Simulation summary

crystal; system; method; remark; lg(r/s⁻¹) per free surface site at 25 °C, starting from the gas at a pressure of 1 Torr; lg(r/s⁻¹) per free surface site at 250 °C, starting from the gas at a pressure of 1 Torr; lg(r/s⁻¹) per free surface site at 600 °C, starting from the gas at a pressure of 1 Torr
a-SiO2 surface, F surface density 4.1 nm⁻²; "etch step (*O)SiF3 + Cl(g) → *O• + SiClF3(g) (Cl• breaking the last Si-O back bond, from the Si side; once the site has reacted with 1 HF), one Si at the site coordinated before the step to F at 1.56, 1.56 and 1.57 Å and O at 1.60 Å, 1.45 nm² simulation cell"; transition-state theory on HSE06-D3(BJ)//r2SCAN+rVV10; "this method missed its lab check on barriers; one patch of a glass that a learned potential made; one site of one small amorphous model; semilocal DFT tends to lower or remove radicals' barriers; the products lie above the transition state; the surface is metastable, as it has a lower form; without the halogen atom's spin-orbit coupling"; -12.7; -5.6; -1.7